formula & space group & theory & result \\
\hline
TaW4 & I4/m & r²SCAN & mean Bader charge (Ta) 0.78 e; mean Bader charge (W) -0.19 e \\
CoTi2Te4 & C2/m & r²SCAN & mean Bader charge (Co) 0.36 e; mean Bader charge (Ti) 1.43 e; mean Bader charge (Te) -0.80 e \\
V2GaN & R3m & r²SCAN & mean Bader charge (V) 1.14 e; mean Bader charge (Ga) -0.58 e; mean Bader charge (N) -1.70 e \\
Co5RuGa6 & Cmmm & r²SCAN & mean Bader charge (Co) -0.31 e; mean Bader charge (Ru) -0.76 e; mean Bader charge (Ga) 0.38 e \\